Simulation summary

Q: What does vdW-DF3-opt2 give for Ca2TeCl2 (P-3m1, trigonal)?
A: The C33 is 39.07 GPa, the C44 is 31.62 GPa, the ν_VRH is 0.315, the isotropic aggregate VP is 4.268 km/s, the vt (polycrystal) is 2.220 km/s and the Debye temperature (elastic) is 245.2 K.

Task: estimate the DFT-PBEsol result for neutral interstitial F (F_i) in InMnVF6 (P312, trigonal) (27-atom cell).
Answer: total spin magnetic moment of the cell 20 μB and maximum spin magnetic moment on a single atom 4.311 μB

Task: estimate the hybrid DFT (HSE06) result for Mg2AuSn (P4/mmm, tetragonal).
Answer: density of states within about 0.4 eV of the Fermi energy 0.287 states/eV per atom

Task: estimate the BEEF-vdW result for Lu2NiGa (P4/mmm).
Answer: density of states within about 0.4 eV of the Fermi energy 0.549 states/eV per atom

Q: What does rVV10 give for Y2O2BrI (P4mm, tetragonal)?
A: The electron effective mass is 0.51 m_e.

Task: estimate the DFT (r2SCAN) result for the (110) surface of TiRu2Ge (Fm-3m) (10.6 Å film).
Answer: density of states within about 0.2 eV of the Fermi energy 0.423 states/eV per atom

Q: What does r2SCAN+D3(BJ) give for H6SeSBr2 (R3m, rhombohedral) (remark: doubtful: it relaxed to a cell whose proportions differ from the given one's by over 8%)?
A: The C33 is 15.42 GPa, the C44 is 10.20 GPa, the energy relative to the composition-weighted average of H3SBr and H3SeBr in their R3m forms is 0.965 meV atom⁻¹ and the ν_VRH is 0.295.

Task: estimate the DFT (r2SCAN) result for the (010) surface of SrH2PbO2Br2 (Cm) (6.0 Å film).
Answer: electron affinity χ 1.91 eV

Q: What does AM05 give for Au-site Y (Y_Au) (next to 10 Au and 2 Sn) in zeta′-Au5Sn (1 in 20)?
A: The density of states within about 0.4 eV of the Fermi energy is 0.320 states/eV per atom.

Q: What does r2SCAN+rVV10 give for Be-site C (C_Be) in zinc-blende BeS (1 in 27) (remark: doubtful: it includes the strain energy of another functional's geometry)?
A: The ΔE_sub is 7.46 eV.

Q: What does rev-vdW-DF2 give for a (100)-oriented NbPtPd4 surface (Cmmm, orthorhombic) (3.9 Å film)?
A: The density of states within about 0.2 eV of the Fermi energy is 1.003 states/eV per atom.

Q: What does DFT (r2SCAN) give for Cu-site Nb (Nb_Cu) (site 2 of 2) in famatinite-type Cu3AsSe4 (1 in 15)?
A: The ΔE_sub is -0.81 eV.

Task: estimate the PBEsol+SOC result for BaSrCuSi2O7 (P2_1, monoclinic).
Answer: net magnetic moment μ 0.08 μB/atom

Q: What does DFT (r2SCAN) give for the (11-20) surface of Cd2ZnS2Te (P3m1) (4.1 Å film)?
A: The surface energy γ is 0.20 J/m2.

Q: What does DFT (r2SCAN) give for a neutral N vacancy (V_N) in LaSc2NO2 (P-3m1, trigonal) (24-atom cell)?
A: The average displacement of first-nearest-neighbor atoms away from the defect site is 0.068 Å and the largest displacement magnitude among host-lattice atoms is 0.068 Å.

Q: What does hybrid DFT (HSE06) give for a (100)-oriented Pb3Sn2Se5 surface (Immm, orthorhombic) (8.5 Å film)?
A: The theoretical electronic band gap is 1.44 eV.